Crystal	Space group	System	Theory	Remark	Result	measured
FeNb₂S₆	No. 8	-	HSE06+D3	-	average volume per atom 18.1 A^3/atom	-
Rh₆Al₂B	No. 225	-	PBEsol	-	density of electronic states g(E) within roughly 0.4 eV on either side of the Fermi level 0.737 states/eV per atom	-
ordered Hf₀.₅Ti₀.₅Si₂	No. 22	(110) surface plane, 4.2 Å thick film	PBEsol	-	work function 3.71 eV	-
Ba2Ag3In6	P-62m	-	r2SCAN	-	cell parameter a 8.677 Å; length of lattice vector c 4.696 Å; ρ_calc 6.980 g/cm^3; average distance from each atom to its closest neighbor 2.949 Å; minimum nearest-neighbour distance 2.772 Å	-
LiLa₂FeO₆	No. 148	iron-site germanium, 1 in every 4 substituted	HSE06	not the ground state	energy of substitution 0.28 eV	-
Ti3VSi8	C2	Al substituting for Si (site 5 of 6), 1 in 24	BEEF-vdW	doubtful: it includes the strain energy of another functional's geometry	energy of substitution -0.01 eV	-
TaNb₂Mo₅C₈	No. 6	-	HISS	doubtful: it includes the strain energy of another functional's geometry	Ta₃NbC₄–NbMo₃C₄ mixing energy (Fmm2 endmembers as reference) 3.559 meV atom⁻¹	-
HfZr5Fe8In2	C2/m	-	PET-OMat-S (machine-learned potential)	-	aggregate shear-wave velocity V_S 2.969 km s⁻¹; elastic Debye temperature θ_D 394.8 K	-
Zr₂Co₂Sn	-	(100)-oriented film, thickness ≈ 11 Å, indices referred to the ordered cell	PBEsol	-	work function 3.54 eV	-
ZnTiO₃	No. 36	(110) surface plane, 11.8 Å thick film	r²SCAN+rVV10	-	computed smallest direct gap 3.143 eV	bulk ZnTiO3 (R-3): band gap 3.1 eV
HgZn2S2Se	P3m1	-	PET-MAD-S 1.6+D3(BJ) (machine-learned potential)	-	average volume per atom 22.3 A^3/atom	-
Sc₂Se₂Te	No. 71	-	r2SCAN	-	average volume per atom 27.0 A^3/atom	-
Sc₂Al₃Ge₂	-	(100)-oriented film, thickness ≈ 10 Å, indices referred to the ordered cell	mBEEF	-	density of electronic states g(E) within roughly 0.2 eV on either side of the Fermi level 0.533 states/eV per atom	-
SrAuSbSe3	P21/m	(010) surface, 8.0 Å film	r2SCAN	-	electron affinity χ 3.99 eV	-
NbAsSe	No. 71	-	PET-OMat-S (machine-learned potential)	-	average volume per atom 19.1 A^3/atom	-
BaMg₂AgSi	No. 42	-	PET-MAD-S 1.6 (machine-learned potential)	-	average volume per atom 25.2 A^3/atom	-